Simulation summary

compound & system & theory & remark & result \\
\hline
the gas-phase reaction InEtCl2 → InHCl2 + C2H4 & - & r²SCAN-D4//PBE0-D3(BJ) & not checked against measurements & activation enthalpy at 298 K (one step) 195.8 kJ/mol \\
gas-phase reaction HfCp2Cl2 + SiH(NH2)3 → HfHCp2Cl + SiCl(NH2)3 & second reactant: a molecular model of a hydride on nitride; surface modeled: silicon nitride & PW6B95-D3(BJ)//ωB97X-D3(BJ) & not checked against measurements & activation enthalpy at 298 K (from separated reactants, singlet path) 71.2 kJ/mol \\
gas-phase reaction RuHF2 → RuF + HF & - & CCSD(T)//PBE0-D3(BJ) & not checked against measurements; the saddle lies below the separated products & activation enthalpy at 298 K (one step) 146.5 kJ/mol \\
gas-phase reaction Si(CH3)3(OC(CH3)(CHC(CH3)(O))) → Si(CH2)(CH3)(OC(CH3)(CHC(CH3)(O))) + CH4 & - & CCSD(T)//PBE0-D3(BJ) & the same calculation in ωB97M-V missed its lab check on main-group barriers & activation enthalpy at 298 K (one step) 314.4 kJ/mol \\
the gas-phase reaction CoHBr → Co + HBr & - & CCSD(T)//PBE0-D3(BJ) & not checked against measurements; the program warned about an electronic state & activation enthalpy at 298 K (one step) 229.2 kJ/mol \\
the gas-phase reaction MoMe6 + H2O → MoMe5(OH) + CH4 & - & ωB97M(2)//PBE0-D3(BJ) & not checked against measurements; the barrier from the reactants' complex may be much higher & activation enthalpy at 298 K (one step, from separated reactants) 50.9 kJ/mol \\
homogeneous gas reaction MoOCl$_{4}$ + H$_{2}$ → MoH(OH)Cl$_{4}$ (addition route) & - & ωB97M-V//ωB97X-D3(BJ) & not checked against measurements & activation enthalpy at 298 K (from separated reactants, singlet path) 214.3 kJ/mol \\
gas-phase reaction SeCl2 + H2O → SeCl(OH) + HCl & - & CCSD(T)//PBE0-D3(BJ) & not checked against measurements; the barrier from the reactants' complex may be much higher & activation enthalpy at 298 K (one step, from separated reactants) 92.2 kJ/mol \\
gas-phase reaction AlMe2(O2CH) → AlHMe2 + CO2 & - & r²SCAN-D4//PBE0-D3(BJ) & not checked against measurements; the saddle lies below the separated products & activation enthalpy at 298 K (one step) 172.1 kJ/mol \\
Zn(CH$_{3}$)$_{2}$ + HCl → Zn(CH$_{3}$)Cl + CH$_{4}$ (gas-phase protonolysis) & - & PBE0-D3(BJ)//ωB97X-D3(BJ) & the same calculation in ωB97M-V missed its lab check on activation energies & activation enthalpy at 298 K (from separated reactants, singlet path) 16.9 kJ/mol \\
gas-phase reaction GeH3(SiH3) → GeH2 + SiH4 & - & PBE0-D3(BJ) & the same calculation in ωB97M-V missed its lab check; the saddle lies below the separated products & activation enthalpy at 298 K (one step) 145.5 kJ/mol; activation entropy at 298 K and 1 bar (one step) 7 J/(mol K) \\
gas-phase reaction MoOCl4 + HOSiH2OSiH2OH → MoO(OSiH2OSiH2OH)Cl3 + HCl & second reactant: a molecular model of a pair of neighbouring silanols; surface modeled: silica & PBE0-D3(BJ)//ωB97X-D3(BJ) & not checked against measurements; a proton relay through the neighboring OH wasn't searched, and can be far lower & activation enthalpy at 298 K (from separated reactants, singlet path) -4.4 kJ/mol \\
gas-phase reaction Pt(acac)2 → Pt(acac)(CH3) + CH3C(O)CHCO & acac: acetylacetonate & ωB97M-V//PBE0-D3(BJ) & this method missed its lab check on main-group barriers; the saddle lies below the separated products; a bond opens before this saddle, over an unknown barrier & activation enthalpy at 298 K (one step) 190.5 kJ/mol \\
gas-phase abstraction from TiF$_{4}$ by CH$_{3}$ to form TiF$_{3}$ and CH$_{3}$F & - & PBE0-D3(BJ)//ωB97X-D3(BJ) & the same calculation in ωB97M-V missed its lab check on activation energies & activation enthalpy at 298 K (from separated reactants, doublet path) 103.1 kJ/mol \\
gas-phase reaction Al(tBu)3 + NH3 → Al(tBu)2(NH2) + isobutane & - & CCSD(T)//PBE0-D3(BJ) & not checked against measurements; the barrier from the reactants' complex may be much higher & activation enthalpy at 298 K (one step, from separated reactants) 9.0 kJ/mol \\
silylation channel of the gas-phase Zn(CH$_{3}$)$_{2}$ + SiH$_{4}$ reaction leading to Zn(SiH$_{3}$)(CH$_{3}$) + CH$_{4}$ & - & ωB97M-V//ωB97X-D3(BJ) & not checked against measurements & activation enthalpy at 298 K (from separated reactants, singlet path) 185.6 kJ/mol \\
gas-phase reaction MoF6 + Si(NH2)(OSiH3)3 → Mo(NHSi(OSiH3)3)F5 + HF & second reactant: a molecular model of an amino group on oxide; surface modeled: silicon oxynitride & ωB97M-V//ωB97X-D3(BJ) & not checked against measurements & activation enthalpy at 298 K (from separated reactants, singlet path) 61.6 kJ/mol \\
gas-phase abstraction Ir(MeCp)(chd) + O → Ir(cyclo[C(CH2)CHCHCHCH])(chd) + OH & chd: 1,3-cyclohexadiene & ωB97M-V//ωB97X-D3(BJ) & this method missed its lab check on activation energies; a lower saddle may exist & activation enthalpy at 298 K (from separated reactants, triplet path) 7.2 kJ/mol \\
gas-phase reaction ZnHPh → Zn + C6H6 & - & r²SCAN-D4//PBE0-D3(BJ) & not checked against measurements & activation enthalpy at 298 K (one step) 308.9 kJ/mol \\
gas-phase reaction In(OiPr)3 + H2O → In(OH)(OiPr)2 + iPrOH & - & ωB97M-V//PBE0-D3(BJ) & not checked against measurements; the saddle lies below the separated products; the reactants first form a complex; the barrier from the reactants' complex may be much higher & activation enthalpy at 298 K (one step, from separated reactants) -52.1 kJ/mol; Gibbs energy of activation at 298 K and 1 bar (one step, from separated reactants) -8 kJ/mol; Gibbs energy of activation at 500 K and 1 bar (one step, from separated reactants) 22 kJ/mol; Gibbs energy of activation at 700 K and 1 bar (one step, from separated reactants) 52 kJ/mol \\
protonolysis reaction TiCl$_{4}$ + HN(CH$_{3}$)$_{2}$ → Ti(N(CH$_{3}$)$_{2}$)Cl$_{3}$ + HCl in the gas phase & - & PW6B95-D3(BJ)//ωB97X-D3(BJ) & the same calculation in ωB97M-V missed its lab check on activation energies & activation enthalpy at 298 K (from separated reactants, singlet path) 48.1 kJ/mol \\
gas-phase reaction Ru(MeCp)(dmpd) + H2 → Ru(MeCp)H + Hdmpd & dmpd: 2,4-dimethylpentadienyl & PBE0-D3(BJ) & not checked against measurements; the saddle lies below the separated products; oxidative addition wasn't searched & activation enthalpy at 298 K (one step, from separated reactants) 168.7 kJ/mol; activation entropy at 298 K and 1 bar (one step, from separated reactants) -116 J/(mol K) \\
gas-phase reaction TeH(vinyl) → TeH2 + C2H2 & - & ωB97M-V//PBE0-D3(BJ) & not checked against measurements; spin-contaminated & activation enthalpy at 298 K (one step) 251.0 kJ/mol; Gibbs energy of activation at 298 K and 1 bar (one step) 239 kJ/mol; Gibbs energy of activation at 500 K and 1 bar (one step) 233 kJ/mol; Gibbs energy of activation at 700 K and 1 bar (one step) 228 kJ/mol \\
gas-phase reaction Al(Me-amd)3 + H2O → Al(OH)(Me-amd)2 + HMe-amd & Me-amd: N,N'-dimethylacetamidinato & r²SCAN-D4//PBE0-D3(BJ) & not checked against measurements; the saddle lies below the separated products; the reactants first form a complex; the barrier from the reactants' complex may be much higher & activation enthalpy at 298 K (one step, from separated reactants) -38.8 kJ/mol \\
gas-phase reaction In(OiPr)3 → In(OH)(OiPr)2 + propene & - & ωB97M(2)//PBE0-D3(BJ) & not checked against measurements & activation enthalpy at 298 K (one step) 253.1 kJ/mol \\
gas-phase reaction Si(CH3)3(N(CH3)2) + Si(OH)(NH2)3 → Si(CH3)3(OSi(NH2)3) + HN(CH3)2 & second reactant: a molecular model of a silanol on nitride; surface modeled: silicon nitride & ωB97M-V//ωB97X-D3(BJ) & not checked against measurements & activation enthalpy at 298 K (from separated reactants, singlet path) 51.3 kJ/mol \\
gas-phase reaction Mo(NMe2)6 → MoH(NMe2)5 + MeN=CH2 & - & PBE0-D3(BJ)//ωB97M-V & not checked against measurements & activation enthalpy at 298 K (one step) 236.5 kJ/mol \\
gas-phase reaction SiH2(NEt2)2 + HF → SiHF(NEt2)2 + H2 & - & ωB97M-V//PBE0-D3(BJ) & not checked against measurements; the barrier from the reactants' complex may be much higher & activation enthalpy at 298 K (one step, from separated reactants) 95.2 kJ/mol; Gibbs energy of activation at 298 K and 1 bar (one step, from separated reactants) 142 kJ/mol; Gibbs energy of activation at 500 K and 1 bar (one step, from separated reactants) 175 kJ/mol; Gibbs energy of activation at 700 K and 1 bar (one step, from separated reactants) 209 kJ/mol \\
gas-phase reaction VO(OiPr)3 → VO(OH)(OiPr)2 + propene & - & r²SCAN-D4//PBE0-D3(BJ) & not checked against measurements & activation enthalpy at 298 K (one step) 217.3 kJ/mol \\
the gas-phase reaction Ti(CH3CH(CH3)O)4 → Ti(CH3CH(CH2)O)(CH3CH(CH3)O)2 + CH3CH(CH3)OH & - & RPBE//PBE0-D3(BJ) & the same calculation in ωB97M-V missed its lab check on main-group barriers & activation enthalpy at 298 K (one step) 197.2 kJ/mol \\
gas-phase reaction Ti(N(CH3)2)4 → TiH(N(CH3)2)3 + CH3NCH2 & - & r²SCAN-D4//PBE0-D3(BJ) & the same calculation in ωB97M-V missed its lab check on main-group barriers & activation enthalpy at 298 K (one step) 198.1 kJ/mol \\
the gas-phase abstraction ZrCl4 + SiH3 → ZrCl3 + SiH3Cl & - & r²SCAN-D4//ωB97X-D3(BJ) & the same calculation in ωB97M-V missed its lab check on activation energies; the saddle lies below the separated products & activation enthalpy at 298 K (from separated reactants, doublet path) 10.8 kJ/mol \\